We ran r²SCAN+rVV10 with HSE06 band edges on LaN(100) (Fm-3m) on a GeAsSe(001) (Pnna) substrate and found that its valence offset (film less substrate) is 1.51 eV and its conduction offset (film less substrate) is -0.129 eV.
We ran r²SCAN+rVV10 on YSi2(10-10) (P6/mmm) grown on BaTiO3(11-20) (R3m) (remark: this method failed a lab check: work of separation) and found that its work of separation is 0.858 J/m².
We ran r²SCAN with HSE06 band edges on a film of Nb on SiGe(001) (remark: this method failed a lab check: a barrier's change between two nitrides or other such compounds on Si or Ge) and found that its electron barrier is 0.486 eV and its hole barrier is 0.548 eV.
We ran r²SCAN with HSE06 band edges on Be3Al on amorphous SiO2 (remark: a learned potential made the glass; doubtful) and found that its hole barrier is 5.40 eV.
We ran r²SCAN+rVV10 on InP(100) (F-43m) grown on PbZrO3(001) (Pbam) and found that its work of separation is 1.17 J/m², its shortest distance across is 2.11 Å and its interface dipole is 0.409 eV.
We ran r²SCAN+rVV10 on ScSi(010) (Cmcm) grown on LaPt2(110) (Fd-3m) and found that its work of separation is 3.03 J/m², its shortest distance across is 2.35 Å and its contact potential is -0.773 eV.
We ran r²SCAN+rVV10 with HSE06 band edges on the interface between Ag(111) and SrHfO3(001) and found that its electron barrier is 2.22 eV.
When Sr2TiO4(001) (I4/mmm) on a MgAl2O4(100) (Fd-3m) substrate is calculated with r²SCAN+rVV10 with HSE06 band edges, the valence offset (film less substrate) is 1.11 eV and the conduction offset (film less substrate) is -2.63 eV.